Computed values

With vdW-DF2, we obtain for a sheet of In4Se3S (P2/m) (1 layer) (remark: doubtful: it includes the strain energy of another functional's geometry) a formation energy per atom of -0.43 eV atom⁻¹.

Calculations on Pd₂S₃ (No. 59) with rVV10 yield a minimum optical phonon frequency ω_min at the Γ point (imaginary modes negative) of 57.18 cm-1.

With r2SCAN+SOC, we obtain for a (100)-oriented Pd₂Au₆Al surface (No. 12) (slab thickness = 14.1 Å) (remark: doubtful: it includes the strain energy of another functional's geometry) an E_surf of 1.07 J/m2.

Calculations on a neutral missing Br atom (site 2 of 2) in NaSr₂InBr₆ (No. 146) (30-site supercell) with SCAN yield a cell spin magnetic moment of 1 μ_B and a largest single-site spin moment (m_max) of 0.176 μ_B.